{"compound": "calcium magnesium silicide", "space_group": "Pnma, No. 62", "method": "diffusion Monte Carlo on cohesion (with LDA's fixed nodes)", "E_coh (DMC) [eV/atom]": 2.93}
{"compound": "β-trilithium nitride", "method": "diffusion Monte Carlo on cohesion (with LDA's fixed nodes)", "E_coh (DMC) [eV/atom]": 2.84}
{"compound": "lithium hexachlorozirconate", "space_group": "R-3, No. 148", "method": "diffusion Monte Carlo on cohesion (with LDA's fixed nodes)", "E_coh (DMC) [eV/atom]": 4.03}
{"compound": "AlBe₄C₂N", "space_group": "P3m1, No. 156", "method": "diffusion Monte Carlo on cohesion (with LDA's fixed nodes)", "E_coh (DMC) [eV/atom]": 5.17}
{"compound": "B₂C₂Mg", "space_group": "Cmce, No. 64", "method": "diffusion Monte Carlo on cohesion (with LDA's fixed nodes)", "E_coh (DMC) [eV/atom]": 5.99}
{"compound": "Ba₂O₄Zr", "space_group": "I4/mmm, No. 139", "method": "diffusion Monte Carlo on cohesion (with LDA's fixed nodes)", "E_coh (DMC) [eV/atom]": 6.30}
{"compound": "tetraphosphorus trisulfide", "space_group": "R3m, No. 160", "method": "diffusion Monte Carlo on cohesion (with LDA's fixed nodes)", "E_coh (DMC) [eV/atom]": 3.28}
{"compound": "antimonic oxide", "space_group": "C2/c, No. 15", "measured": "cohesive energy = 4.2 eV per atom", "method": "diffusion Monte Carlo on cohesion (with LDA's fixed nodes)", "E_coh (DMC) [eV/atom]": 4.29}